First-principles data

r2SCAN+rVV10 on rescaled r2SCAN geometries gives Cl trapped at a vacancy of Au in purple plague (Fm-3m, no. 225) (remark: not checked against measurements; it has a very soft mode at the vacancy, so its vibrations are rough) a log10 of the vacancies per host atom needed to trap half of the Cl (100 °C) of -39.8, a log10 of the vacancies per host atom needed to trap half of the Cl (400 °C) of -22.5 and a log10 of the vacancies per host atom needed to trap half of the Cl (800 °C) of -14.4.
HSE06-D3(BJ)//r2SCAN+rVV10 with a ωB97M-V cluster correction predicts that the etch step (*Ge)2SiF2 → the surface without it + SiF2(g) (SiF2 leaving; once the site has reacted with 1 F2; Ge in place of two of the site's Si neighbours) on dimer-reconstructed Si(100)-(2×1) surface with each dimer atom capped by one F (1.18 nm² surface cell) (remark: r2SCAN+rVV10 missed its lab check on desorption) has a reaction energy (to the separated products) of 2.83 eV and a desorption energy of the gaseous product of 0.55 eV.
r2SCAN meta-GGA predicts that an O atom (bonded to 4 In; 2.63 Å from the defect) at interstitial H (charge -1; as H on metal; nearest metals In at 1.8 Å, In at 2.3 Å, In at 2.4 Å, Zn at 2.7 Å and In at 3.4 Å) in amorphous 5:1:3 indium-gallium-zinc oxide (remark: not checked against measurements; a learned potential made the glass; usually not the lowest form at this charge; includes a lasting rearrangement of the glass; without the cell's charged background, about 0.2 eV higher per unit of positive charge; with the core hole its sign may differ) has an initial-state O 1s binding-energy shift (relative to its element's mean in the defect-free film) of 0.10 eV and an initial-state O 1s binding-energy shift (relative to the same atom without the defect) of -0.14 eV.
DFT (PBEsol) predicts that a kink in the step along [001] on the (110) surface of molybdenum (Im-3m, no. 229) (unreconstructed kinked (14 7 -1) surface with 6.6 Å terraces and a kink every 10.9 Å, mean over Mo sites with CN = 11 (r_cut = 3.25 Å)) has an outward displacement from the bulk site (normal to the vicinal surface) of -0.03 Å, a mean change in its bond lengths from the bulk of -0.3 % and a centre of its occupied d states (relative to the Fermi level) of -2.27 eV.
DD-r2SCAN predicts that an Ir-for-Hf substitution (Ir_Hf) in monoclinic hafnia (P21/c, no. 14) (total magnetic moment 0 μB for q = +1 and 1 μB for q = 0) (remark: the spin is unsure; a lower electronic state was found; such barriers missed their lab check, and real ones can be far lower) has a Marcus capture barrier (electron capture at charge +1) of 1.70 eV.
harmonic transition-state theory on rev-vdW-DF2 predicts that the reaction Ru(cymene)(chd)* → Ru(cyclo[CH2CHCHCHCHCH])(cymene)* + H* on Ru(0001) precovered with 5.7 NH per nm² (1.59 nm² cell, chd: 1,3-cyclohexadiene, cymene: p-cymene) (remark: this method missed its lab check on clean surfaces' barriers; any barrier to entering the layer is left out; may be too fast, as any rise to the separated fragments isn't counted) has a log10 of the reaction probability per collision from the gas (300 °C, if the layer doesn't block it) of -2.4.
ωB97M-V//ωB97X-D3(BJ) gives the dissociation of HfCl3(NCO)⁻ into HfCl2(NCO) and Cl⁻ in the gas phase (remark: not checked against measurements) a dissociation energy at 0 K of 2.88 eV.
scalar-relativistic LDA gives an isolated H⁰–Pd⁰ atom pair (lowest electronic state found, head-on collision, vs. center-of-mass energy) (remark: not checked against measurements) a distance of closest approach (at 1000 eV) of 0.1922 Å and a distance of closest approach (at 3000 eV) of 0.1032 Å.
PBEsol on HSE06 geometries gives a pair made of a P-for-Si substitution and a Ga-for-Si substitution (P_Si–Ga_Si) in quartz (silica) (P3221, no. 154) (charge -1, spin 1/2, about C1 symmetry, nucleus: Ga with 4 O at 1.79 to 1.83 Å, part of the defect, 3.14 Å from the atom with the most spin) (remark: this charge is never the stable one; the isotropic part lacks core polarization) an isotropic ⁶⁹Ga hyperfine coupling a of -2.23 MHz and an axial ⁶⁹Ga hyperfine coupling b (A∥ = a + 2b) of 0.28 MHz.
LAK on r2SCAN geometries gives an In atom (neighbours O at 2.16, 2.20, 2.22, 2.23 and 2.23 Å; H at 1.90 Å; nearest metal In at 3.19 Å; 1.9 Å from the defect) at an O vacancy holding two H (charge 0; as two H on metals; the missing O was bonded to 4 In; nearest metals In at 2.1 Å, In at 2.1 Å, In at 2.3 Å, In at 2.5 Å and In at 3.5 Å) in amorphous In-Zn-O with In:Zn = 1:1 (remark: such values missed their lab check, which had only other elements; a learned potential made the glass; includes a lasting rearrangement of the glass) a quadrupole coupling C_Q of ¹¹⁵In of 101 MHz and a field-gradient asymmetry η of 0.43.
rev-vdW-DF2 gives SiClF(ads) → SiCl(ads) + F(ads) on Si-terminated IrSi(011) (axes b < a < c) (remark: this method missed its lab check) an activation barrier from the adsorbed reactant of 0.41 eV.
ωB97M-V//ωB97X-D3(BJ) predicts that the gas-phase formation of SiH(OCH3)3 and AlH2(CH3O) from Si(OCH3)4 and AlH3 via ligand exchange (remark: not checked against measurements; the saddle lies below the separated products) has an activation enthalpy at 298 K (from separated reactants, singlet path) of -29.0 kJ/mol.
HSE06 + Boltzmann transport with a constant mean free path predicts that LaAl (Cmcm, no. 63) (r2SCAN-relaxed structure, c < b < a) (remark: the same calculation in r2SCAN missed its lab check; so anisotropic that a polycrystal's value can lie far from the mean) has an ordinary weak-field Hall coefficient at 295 K (negative if electron-like) (field along a) of -12.8 ×10⁻¹⁰ m³/C, an ordinary weak-field Hall coefficient at 295 K (negative if electron-like) (field along b) of 17.1 ×10⁻¹⁰ m³/C, an ordinary weak-field Hall coefficient at 295 K (negative if electron-like) (field along c) of -21.0 ×10⁻¹⁰ m³/C and an ordinary weak-field Hall coefficient at 295 K (negative if electron-like) (averaged over directions) of -5.58 ×10⁻¹⁰ m³/C.
PBE0-D3(BJ) predicts that gaseous Bi(SiH3)Cl2 has a Bi-Si distance (centre to ligand) of 2.680 Å, a Bi-Cl distance (centre to ligand) of 2.446 Å, an intrinsic atomic orbital charge on the central Bi of 0.79 e and a Bader charge on the central Bi of 1.01 e.
rev-vdW-DF2 predicts that Mo_i (intralayer) in free-standing monolayer 2H-MoS2 (remark: the same atoms are lower as another defect; not checked against measurements) has a binding energy of the free neutral atom to the sheet (positive if bound) of 2.47 eV.
RPBE-D3//r2SCAN+rVV10 gives InMe3 adsorbed on bare bixbyite In2O3(111) (non-dissociative adsorption, θ = 0.56 nm⁻²) (remark: not checked against measurements; at best metastable, as a reacted form is lower in r2SCAN+rVV10) an adsorption energy (negative if bound) of -1.02 eV.
HSE06-D3(BJ)//r2SCAN+rVV10 gives the ligand transfer F* + BCl3 → Cl* + BFCl2, which hands Cl to the added Al atom (originally bonded to 5 F; already with 2 Cl in place of as many F) on α-AlF3(01-12) plus one AlF3 unit (1.92 nm² surface cell) (remark: not checked against measurements; other bonds change too) a reaction energy (from the separated reactants to the adsorbed products, before desorption) of 0.02 eV.
optB88-vdW//r2SCAN+rVV10 gives the reaction [C2F3O2]* + MoO2Cl2 → Cl* + [C2F3O2]MoO2Cl at a full inhibitor layer of CF3COOH (bound by CF3COOH + NH2* → C2O2F3* + NH3; 3.4 per nm²) on a-Si3N4 slab terminated by NH2 (4.3 nm⁻²) and NH (4.3 nm⁻²) (1.16 nm² supercell) (remark: not checked against measurements; its edge-sharing tetrahedra may be unusually reactive; one patch of a glass that a learned potential made; the slab has a lower form) a transition-state energy (relative to the separated reactants) of 1.25 eV, an activation barrier (from the adsorbed state) of 2.07 eV, a reaction energy (from the separated reactants to the adsorbed products) of 0.15 eV and a reaction energy (from the separated reactants to the separated products) of 0.79 eV.
r2SCAN+rVV10 gives atomic Cl adsorbed on bare Au(111) (coverage 0.86 per nm²) (remark: this method missed its lab check; the real surface's reconstruction is left out) an adsorption energy (negative if bound) of -2.69 eV and an adsorption energy (against half a free Cl2 molecule) of -1.38 eV.
r2SCAN meta-GGA gives F trapped at a vacancy of Ti in titanium disilicide (Cmcm, no. 63) (F with 1 Si in its coordination shell, host Si pushed out of the lattice sites) a shortest F-Si distance of 1.73 Å, a distance of F from the nearest ideal Ti site (a vacated one) of 0.20 Å and a distance of F from the nearest vacated Si site of 2.4 Å.
LC-ωPBE-D3(BJ)/SMD//B3LYP-D4 predicts that the aqueous cleavage of the Si-O bond of SiH-O at a corner of the cage Si4O6, whose other corners bear H (a cluster model of hydrogen silsesquioxane) by water (neat H₂O, associative path, 3 added explicit H₂O) (remark: this method missed its lab check; in ωB97M-V/SMD it lies below a neighboring minimum, so is no barrier from that side) has a Gibbs energy of the second transition state relative to the separated reactants (2 H transfers, 25 °C) of 44.1 kJ/mol and a Gibbs energy of the third transition state relative to the separated reactants (Si-O breaks and 2 H transfers, 25 °C) of 48.2 kJ/mol.
r2SCAN meta-GGA gives a Zn atom (bonded to 4 O; 3.29 Å from the defect) at interstitial H (charge -1; as a hydroxyl; nearest metals Ga at 2.4 Å, Zn at 2.5 Å, Zn at 2.6 Å, Ga at 2.8 Å and Ga at 3.0 Å) in amorphous 1:1:4 indium-gallium-zinc oxide (remark: not checked against measurements; a learned potential made the glass; it may ionize in a larger cell; metals trap two of the electrons, and in HSE06 such forms are almost never as stable as charge +1; without the cell's charged background, about 0.2 eV higher per unit of positive charge; with the core hole its sign may differ) an initial-state Zn 1s binding-energy shift (relative to its element's mean in the defect-free film) of -0.10 eV and an initial-state Zn 1s binding-energy shift (relative to the same atom without the defect) of 0.06 eV.
r2SCAN+rVV10 predicts that a Zr atom (bonded to 4 Cl, and to 2 Ir of the surface) of intact adsorbed ZrCl4 on pristine Ir(111) (coverage 0.98 × 10¹⁴ cm⁻²) has a shortest bond length Zr-Cl of 2.35 Å, a longest bond length Zr-Cl of 2.54 Å, a shortest bond length Zr-Ir (to the surface) of 2.52 Å, a longest bond length Zr-Ir (to the surface) of 3.06 Å and a height above the adsorbate-free surface's top heavy atom of 2.4 Å.
HSE06 (relaxed in HSE06) gives interstitial O in amorphous Ga-Zn oxide (Ga:Zn = 1:2) (at a site where it rests at charge 0 as a peroxide ion, with O bonded to Zn at 1.92 Å, Zn at 2.08 Å, and O bonded to Ga at 1.88 Å, Zn at 2.03 Å) (remark: a learned potential made the glass; not checked against measurements, and a related check on crystals missed; one site in one model; includes a lasting rearrangement of the glass) a transition level below conduction band (-1/-2) of 1.52 eV, a transition level above valence band (0/-2) of 1.22 eV and a transition level above valence band (-1/-2) of 1.07 eV.
rev-vdW-DF2 gives the reaction Al(CH3CH(CH2)CH3)2I* → Al(CH3CH(CH2)CH3)I* + CH3CH(CH2)CH3* on Al/Sc-terminated Al3Sc(111) a Al-C distance in the transition state (breaking bond) of 2.77 Å, a magnitude of the transition state's imaginary frequency (rigid slab) of 104 cm-1, a net Bader charge on the adsorbate in the transition state of -1.19 e and a zero-point correction to the forward barrier of -0.02 eV.
optB88-vdW//rev-vdW-DF2 predicts that the CH3N(CH3)CHC* fragmentation step giving N(CH3)2* + CHC* on a NiAl(110) slab with an Al/Ni mixed termination (remark: not checked against measurements) has a reaction energy (each species adsorbed separately) of 0.46 eV.
r2SCAN meta-GGA gives interstitial O next to interstitial O in HfZrO4 (Pc) (polar orthorhombic phase, Hf and Zr in alternate (001) planes, charge +2, on the O site with 2 Hf at 2.04 to 2.13 Å and 1 Zr at 2.17 Å and the O site with 2 Zr at 2.04 to 2.16 Å and 1 Hf at 2.13 Å) (remark: such values missed their lab check) an initial-state O 1s binding-energy shift from the perfect crystal (one atom 1.3 Å from the defect's centre) of 2.60 eV, an initial-state O 1s binding-energy shift from the perfect crystal (one atom 1.5 Å from the defect's centre) of 2.95 eV, an initial-state O 1s binding-energy shift from the perfect crystal (one atom 1.8 Å from the defect's centre) of 2.61 eV, an initial-state O 1s binding-energy shift from the perfect crystal (one atom 2.5 Å from the defect's centre) of 0.43 eV, an initial-state O 1s binding-energy shift from the perfect crystal (one atom 2.7 Å from the defect's centre, the lower in value of 2 sorts there) of 0.21 eV and an initial-state O 1s binding-energy shift from the perfect crystal (one atom 2.7 Å from the defect's centre, the higher in value of 2 sorts there) of 3.21 eV.
r2SCAN meta-GGA gives a Ga atom (bonded to 4 O; 2.94 Å from the defect) at interstitial H (charge -1; as H on metal; nearest metals Zn at 1.6 Å, Ga at 1.8 Å, Zn at 2.8 Å, Zn at 2.9 Å and Ga at 2.9 Å) in amorphous In-Ga-Zn oxide (In:Ga:Zn = 1:3:2) (remark: not checked against measurements; a learned potential made the glass; usually not the lowest form at this charge; without the cell's charged background, about 0.2 eV higher per unit of positive charge; with the core hole its sign may differ) an initial-state Ga 1s binding-energy shift (relative to its element's mean in the defect-free film) of -0.27 eV and an initial-state Ga 1s binding-energy shift (relative to the same atom without the defect) of -0.33 eV.
LAK predicts that BaMg2Pb2 (P4/nmm, no. 129) (cell and coordinates from the r²SCAN meta-GGA) has a mean Fermi velocity of 11.3 ×10⁵ m/s.
r2SCAN meta-GGA predicts that interstitial H in amorphous In-Ga-Sn-Zn oxide (In:Ga:Sn:Zn = 2:1:1:2) (charge -1, as a hydroxyl whose O is bonded to Ga at 1.91 Å, Zn at 1.93 Å, with the next O 1.82 Å from H) (remark: a learned potential made the glass; this method's wavenumbers just missed their lab check) has a harmonic O-H stretch wavenumber of 3442 cm-1, a O-H bond length of 0.978 Å and a Bader charge of H of 0.61 e.
r2SCAN meta-GGA predicts that AlN with dual cation substitution by Mg (16.7%) and Ta (8.33%) in the layered-hexagonal (h-BN-type) phase, layers held planar (epitaxially strained to the (0001) plane of the wurtzite phase at +2% biaxial strain, single Al36Mg8Ta4N48 SQS) (remark: not checked against measurements) has a lattice constant a of 3.247 Å and a lattice constant c of 4.346 Å.
r2SCAN meta-GGA predicts that a Zn atom (neighbours O at 1.93, 1.95, 2.01 and 2.07 Å; nearest metal Zn at 3.09 Å; 4.46 Å from the defect) at an O vacancy (charge +1; the missing O was bonded to 1 In, 1 Ga and 2 Zn; nearest metals Ga at 1.8 Å, In at 2.0 Å, Zn at 2.1 Å, Zn at 2.1 Å and Zn at 3.5 Å) in amorphous 1:3:6 indium-gallium-zinc oxide (remark: a learned potential made the glass; this form is never the stable one in HSE06) has a net s spin on the atom (in its PAW sphere) of 0.003 electrons, a net p spin on the atom (in its PAW sphere) of 0.004 electrons and a net d spin on the atom (in its PAW sphere) of 0.002 electrons.